{"formula": "monoclinic HfO2", "sg": "P21/c", "case": "interstitial O, net spin 1 μB at charge +1 and 0 μB at charge 0", "xc": "DD-r2SCAN", "remark": "one vibration describes it poorly; the host also self-traps holes; from an extrapolated curve; such barriers missed their lab check, and real ones can be far lower", "classical activation energy for hole capture at charge 0, from the CC diagram [eV]": 0.00, "Marcus barrier for hole capture in charge state 0 [eV]": 0.01}
{"formula": "4H-SiC", "sg": "P6_3mc", "case": "palladium at the silicon position, Si_h site, net magnetic moment 1 μB when the charge is +1 and 2 μB when it is 0", "xc": "DD-r2SCAN", "remark": "from an extrapolated curve; such barriers missed their lab check, and real ones can be far lower", "classical activation energy for hole capture at charge 0, from the CC diagram [eV]": 0.61}